[DFT (PBEsol)] tetragonal NaAgGa2S4 (I-42m, No. 121): volume = 22 Å3/atom
[HSE06 hybrid DFT] hexagonal Zr6MnSn2 (P-62m, No. 189), under 6 GPa: volume = 20 Å3/atom